La2RuZn (Amm2) by r2SCAN → electric field gradient Vzz at Ru -12.3 ×10²¹ V/m², Ru quadrupolar asymmetry parameter ηQ 0.49, Ru quadrupolar coupling constant CQ (absolute value) 137 MHz, max. NQR freq. (Ru) 39.4 MHz, electric field gradient Vzz at Zn 5.79 ×10²¹ V/m², Zn quadrupolar asymmetry parameter ηQ 0.82
LiTl2AcCl6 (P21/c) by r2SCAN+rVV10 → electric field gradient Vzz at Ac -2.37 ×10²¹ V/m², Ac quadrupolar asymmetry parameter ηQ 0.55
KCuHfTeSe2 (P21/m) by r2SCAN+rVV10 → electric field gradient Vzz at Te 14.6 ×10²¹ V/m², Te quadrupolar asymmetry parameter ηQ 0.85
SrAg6In6 (Immm) by r2SCAN → electric field gradient Vzz at Sr -1.18 ×10²¹ V/m², Sr quadrupolar asymmetry parameter ηQ 0.19, Sr quadrupolar coupling constant CQ (absolute value) 8.69 MHz, max. NQR freq. (Sr) 1.44 MHz
Ga2TeSeS (Cc) by r2SCAN+rVV10 → electric field gradient Vzz at Te -51.8 ×10²¹ V/m², Te quadrupolar asymmetry parameter ηQ 0.42, electric field gradient Vzz at Se -19.0 ×10²¹ V/m², Se quadrupolar asymmetry parameter ηQ 0.29, electric field gradient Vzz at S -11.2 ×10²¹ V/m², S quadrupolar asymmetry parameter ηQ 0.09
RaSrHfSnO6 (F-43m) by r2SCAN → electric field gradient Vzz at Ra 0.00 ×10²¹ V/m², electric field gradient Vzz at Sr 0.00 ×10²¹ V/m², electric field gradient Vzz at Hf 0.00 ×10²¹ V/m², electric field gradient Vzz at Sn 0.00 ×10²¹ V/m², electric field gradient Vzz at O 5.08 ×10²¹ V/m², O quadrupolar asymmetry parameter ηQ 0.48
Han purple (BaCuSi2O6) (I41/acd) by r2SCAN+U → electric field gradient Vzz at Ba -7.76 ×10²¹ V/m², Ba quadrupolar asymmetry parameter ηQ 0.38, Ba quadrupolar coupling constant CQ (absolute value) 44.3 MHz, max. NQR freq. (Ba) 22.6 MHz, electric field gradient Vzz at Cu -5.62 ×10²¹ V/m², Cu quadrupolar asymmetry parameter ηQ 0.12
Zr6AgAu (I4/mmm) by r2SCAN → electric field gradient Vzz at Ag -5.89 ×10²¹ V/m², Ag quadrupolar asymmetry parameter ηQ 0.00
LaMnInSe3 (P21/m) by r2SCAN+rVV10 → electric field gradient Vzz at La -5.83 ×10²¹ V/m², La quadrupolar asymmetry parameter ηQ 0.30, La quadrupolar coupling constant CQ (absolute value) 29.1 MHz, max. NQR freq. (La) 6.17 MHz, electric field gradient Vzz at Mn 2.94 ×10²¹ V/m², Mn quadrupolar asymmetry parameter ηQ 0.41
Sr2Ir3PdSn4 (P-4m2) by r2SCAN → electric field gradient Vzz at Sr 2.05 ×10²¹ V/m², Sr quadrupolar asymmetry parameter ηQ 0.75, Sr quadrupolar coupling constant CQ (absolute value) 15.1 MHz, max. NQR freq. (Sr) 2.41 MHz, electric field gradient Vzz at Pd 8.60 ×10²¹ V/m², Pd quadrupolar asymmetry parameter ηQ 0.00
HfPd7 (I4/mmm) by r2SCAN → electric field gradient Vzz at Hf -2.06 ×10²¹ V/m², Hf quadrupolar asymmetry parameter ηQ 0.00, Hf quadrupolar coupling constant CQ (absolute value) 168 MHz, max. NQR freq. (Hf) 36.0 MHz
CaLa2Rh (R-3m) by r2SCAN → electric field gradient Vzz at Ca 0.34 ×10²¹ V/m², Ca quadrupolar asymmetry parameter ηQ 0.00, Ca quadrupolar coupling constant CQ (absolute value) 0.339 MHz, max. NQR freq. (Ca) 0.073 MHz, electric field gradient Vzz at La -0.39 ×10²¹ V/m², La quadrupolar asymmetry parameter ηQ 0.00
La2Pt4SnGe3 (P-4m2) by r2SCAN → electric field gradient Vzz at La 4.90 ×10²¹ V/m², La quadrupolar asymmetry parameter ηQ 0.29, La quadrupolar coupling constant CQ (absolute value) 24.4 MHz, max. NQR freq. (La) 5.18 MHz, electric field gradient Vzz at Sn -14.0 ×10²¹ V/m², Sn quadrupolar asymmetry parameter ηQ 0.00
YZr2Rh (Immm) by r2SCAN → electric field gradient Vzz at Rh -2.72 ×10²¹ V/m², Rh quadrupolar asymmetry parameter ηQ 0.90
PuTc2Ge2C (P4/mmm) by r2SCAN → electric field gradient Vzz at Tc -9.57 ×10²¹ V/m², Tc quadrupolar asymmetry parameter ηQ 0.49, Tc quadrupolar coupling constant CQ (absolute value) 29.9 MHz, max. NQR freq. (Tc) 4.88 MHz, electric field gradient Vzz at Ge 4.98 ×10²¹ V/m², Ge quadrupolar asymmetry parameter ηQ 0.00
La2Ni3PdGe4 (P-4m2) by r2SCAN → electric field gradient Vzz at La 2.89 ×10²¹ V/m², La quadrupolar asymmetry parameter ηQ 0.07, La quadrupolar coupling constant CQ (absolute value) 14.4 MHz, max. NQR freq. (La) 3.08 MHz, electric field gradient Vzz at Pd 2.30 ×10²¹ V/m², Pd quadrupolar asymmetry parameter ηQ 0.00